DFT results

orthorhombic ordered Zr0.5Ti0.5O2 (Pmn2_1), (001) in-plane biaxial strain of -0.5% by PBE -> longest Ti bond length in the first coordination shell 2.046 Å, relative change in the (001) interplanar spacing 0.603 %
orthorhombic titanium oxide TiO2 (Pnma), (001) in-plane biaxial strain of +3% by PBE -> longest Ti bond length in the first coordination shell 1.988 Å, relative change in the (001) interplanar spacing -4.755 %
monoclinic ordered Hf0.25Ti0.75Si (Pm), (001) in-plane biaxial strain of -1% by PBEsol -> longest Ti bond length in the first coordination shell 2.821 Å, relative change in the (001) interplanar spacing 0.902 %
HfTiO4 (P21/m), +1.2% biaxial strain in the (010) plane by PBE -> longest Ti bond length in the first coordination shell 2.017 Å, relative change in the (010) interplanar spacing -0.672 %
orthorhombic ordered Hf0.25Zr0.5Ti0.25O2 (C222), (001) in-plane biaxial strain of +3% by r2SCAN -> longest Ti bond length in the first coordination shell 2.059 Å, relative change in the (001) interplanar spacing -3.620 %
orthorhombic titanium silicide TiSi (Cmmm), uniaxial [001] strain of +1% by PBEsol -> longest Ti bond length in the first coordination shell 2.811 Å, mean transverse strain ε_trans -0.365 %
TiGeSi2N4O2 (P1), +1% uniaxial strain along [010] by PBEsol -> longest Ti bond length in the first coordination shell 1.917 Å, mean transverse strain ε_trans -0.300 %
monoclinic ordered TiGe0.5Si1.5 (P2/c), (001) in-plane biaxial strain of +2% by r2SCAN -> longest Ti bond length in the first coordination shell 3.269 Å, relative change in the (001) interplanar spacing -0.678 %